At the HISS level, interstitial H near the Si3N4/Al0.25Ga0.75N interfaces on both polar faces (1.4 Å into the amorphous Si3N4 from interface 1, the metal face, (0001), of Al0.25Ga0.75N against Si3N4, bonded to 1 N at charge +1, bonded to 1 Si at charge -1) (remark: one site in one model; the defect moves or rebonds away from this site; the same calculation in HSE06 missed its lab check) shows a transition level above valence band of Al0.25Ga0.75N (+1/-1) of 3.57 eV.